## C (Fd-3m, no. 227), B interstitial defect, charge +1
GGA-PBEsol results
remark: from a small supercell, whose images affect the defect strongly
on-site spring constant k_min of boron in the most compliant direction: 8.6 eV/Å²
middle eigenvalue of the on-site force-constant matrix of B: 50.7 eV/Å²
on-site force constant of B along the stiffest direction: 73.0 eV/Å²

## wurtzite Ga0.75Sc0.25N with Gd on 2.08% of the cation sites, stress-free, one quasi-random Ga35Sc12GdN48 cell, uniform polarization reversal through the layered hexagonal structure
r2SCAN+rVV10 results
spontaneous polarization P_s (half the switched charge along c): 119.9 μC/cm²
mean anion shift relative to the cation sublattice: 1.212 Å
Z* of an anion averaged over its travel: -3.00 e